An O atom (bonded to 2 In and 1 Ga; 3.03 Å from the defect) at interstitial H (charge +1; as a hydroxyl; nearest metals Zn at 2.3 Å, In at 2.5 Å, In at 2.6 Å, Ga at 2.8 Å and Zn at 3.0 Å) in InGaZnO₄ in the amorphous phase was studied in HSE06 on r2SCAN geometries (remark: such values missed their lab check; a learned potential made the glass), where its NQCC C_Q for ¹⁷O equals 5.27 MHz.